DFT results

| Formula | Space group | Theory | Result |
|---|---|---|---|
| Al3NbO6 | P63/mmc | DFT-HSE06 | calculated minimum direct band gap 2.80 eV; calculated E_gap with SO coupling 2.46 eV |
| magnesium zinc oxide (Mg₂ZnO₃) | #164 | DFT-HSE06 | ΔHf -2.3 eV/atom |